Simulation summary

When KRbCd2Ir2Cl12 [C2] is calculated with DFT-r2SCAN, the cell volume per atom is 29 Å³/atom.

We ran vdW-DF-cx on a substitutional Ag impurity at the Au site (next to 6 Au and 4 Pt) in CaPt₄Au₈ [C2/m] (on 1 of 16 sublattice sites) (remark: doubtful: it includes the strain energy of another functional's geometry) and found that its ΔE_sub is 0.1 eV.

We ran DFT-PBEsol on the (0 0 1) scheelite-type ErVO₄ surface (11.0 Å thick film) (remark: doubtful: the run may have ended in a false, metastable or unconverged electronic or spin state) and found that its conduction band minimum below the vacuum level is 6.4 eV.

When Ti₃Fe₂Al [P4/mmm] is calculated with DFT-r2SCAN, the cell volume per atom is 14 Å³/atom.

We ran DFT-PBEsol on a substitutional Cd impurity at the Ag site (next to 12 Ag) in PtAg₄ [R3̄m] (on 1 of 28 sublattice sites) and found that its mean density of states in a window of roughly ±0.4 eV centred on E_F is 0.334 states/eV per atom.

When neutral Ga on the P site (site 1 of 6) in Ga₇P₆As [R3m] (42-atom simulation cell, with respect to the elemental phases) is calculated with DFT-PBEsol, the E_f is 2.5 eV.

We ran BEEF-vdW on AgAu₃Cu₂Ga₄ [Amm2] (remark: doubtful: it includes the strain energy of another functional's geometry) and found that its ΔH_f is 0.0 eV atom⁻¹.

When Ag3PSe4 [I-42m] is calculated with M06-SX, the strong optical absorption onset E_onset at 10 μm⁻¹ is 2.388 eV, the R(589 nm) is 27.33 %, the n at 589 nm is 3.167, the imaginary part of the refractive index at 589 nm is 0.262, the n at 193 nm is 2.195 and the imaginary part of the refractive index at 193 nm is 1.230.

We ran DFT-HSE06 on a neutral vacancy on the Cu sublattice (site 2 of 2) in H₂Cu₃O₂F₄ [P2₁/c] (simulation box of 44 atoms) (remark: not the ground state; doubtful) and found that its theoretical largest spacing between adjacent energy levels near the Fermi level is 1.881 eV.

We ran DFT-PBEsol on a substitutional Pb impurity at the Li site in LiFeCl₄ [I4̄] (on 1 of 5 sublattice sites) and found that its total spin moment m_s of the cell is 24 μ_B and its maximum local spin moment is 3.648 μ_B.

When Sc₃PdCu₂Zn₃ [P6̄2m] is calculated with DFT-PBEsol, the mean density of states in a window of roughly ±0.4 eV centred on E_F is 0.753 states/eV per atom.

When NaAg₅As₂S₈ [Pm] is calculated with DFT-r2SCAN (remark: doubtful), the harmonic mean of the directional hole effective masses is 0.621 m₀.

We ran r2SCAN+SOC on a neutral vacancy on the Te sublattice (4-fold site) in Sc₃Te₄ [Pbam] (28-atom supercell, Sc-rich conditions) (remark: doubtful: it includes the strain energy of another functional's geometry) and found that its E_f is 1.4 eV.

When Ga6Te3S2 [C2/m] is calculated with DFT-PBEsol, the lattice constant a is 6.831 Å, the unit-cell parameter b is 3.951 Å, the lattice constant c is 17.86 Å, the density is 6.014 g cm⁻³, the mean nearest-neighbor separation is 2.723 Å and the mean bond length at the Te site for 6-fold coordination is 2.872 Å.

When Cd₃HgSe₃Te [P3m1] is calculated with revTPSS, the theoretical ε(lowest unoccupied) − ε(highest occupied) is 0.000 eV.

We ran DFT-r2SCAN on YZrGe [I4/mmm] and found that its cell volume per atom is 23 Å³/atom.

We ran optPBE-vdW on La₂C₂N₄ClF [Pm] and found that its cell volume per atom is 16 Å³/atom.

We ran r2SCAN+rVV10 on the (1 1 1) CrRh₃ surface [Pm3̄m] (6.5 Å thick film) and found that its surface energy σ is 2.6 J/m^2.

We ran DFT-PBEsol on a neutral vacancy on the As sublattice (next to 4 In) in In₄Ga₂P₃As₃ [P4̄m2] (24-atom simulation cell, with respect to the elemental phases) and found that its E_f is 2.3 eV.

When the (11-20) surface of delafossite ScAgO2 [R-3m] (8.0 Å film) is calculated with r2SCAN+D3(BJ), the IP is 4.8 eV.

When a substitutional Ge impurity at the P site (site 1 of 7) in Ga₇AlP₇As [Cm] (on 1 of 14 sublattice sites) is calculated with DFT (LDA) (remark: doubtful: it includes the strain energy of another functional's geometry), the ΔE_sub is 1.4 eV.

When the (1 0 0) LaRuFeP₂ surface [I4̄m2] (5.9 Å thick film) is calculated with HISS, the mean density of states in a window of roughly ±0.2 eV centred on E_F is 0.269 states/eV per atom.

We ran revTPSS on ZnHgBa4Cu2O8 [I4/mmm] (remark: doubtful: it includes the strain energy of another functional's geometry) and found that its ΔH_f is -1.7 eV atom⁻¹.

When the (1 0 0) LaRhSn₃ surface [I4mm] (4.7 Å thick film) is calculated with DFT-HSE06 (remark: doubtful), the mean density of states in a window of roughly ±0.2 eV centred on E_F is 0.647 states/eV per atom.

When the (10-10) surface of Ag3Cu [P63/mmc] (9.7 Å film) is calculated with DFT-r2SCAN, the surface energy σ is 1.0 J/m^2.

We ran DFT-r2SCAN on a neutral Ta-on-W antisite in Ta2WCN2 [P3m1] (24-atom cell) and found that its mean density of states in a window of roughly ±0.4 eV centred on E_F is 0.200 states/eV per atom.

We ran WC on CsRb₃Sc₄S₈ [R3m] (remark: doubtful) and found that its harmonic mean of the directional hole effective masses is 0.553 m₀.

We ran AM05 on a substitutional C impurity at the O site (4-fold site) in high-pressure clinoenstatite (MgSiO₃) [C2/c] (8.33% C substitution) and found that its total spin moment m_s of the cell is 2 μ_B and its maximum local spin moment is 0.784 μ_B.

When a substitutional Nb impurity at the Hf site (6-fold site) in Hf₃Si₂ [P4/mbm] (4.17% Nb substitution) is calculated with HISS, the mean density of states in a window of roughly ±0.4 eV centred on E_F is 0.444 states/eV per atom.

We ran DFT-HSE06 on the (1 1 0) Pb₂Ti₃O₈ surface [C2/m] (10.6 Å thick film) and found that its theoretical E_g^dir is 4.142 eV.

We ran DFT (LDA) on the (1 0 0) Zr₂MoGe₂ surface [P4/mbm] (10.2 Å thick film) (remark: doubtful: it includes the strain energy of another functional's geometry) and found that its surface energy σ is 2.6 J/m^2.

When Ga₈Te₅Se₃ [Pm] is calculated with rev-vdW-DF2, the cell volume per atom is 29 Å³/atom.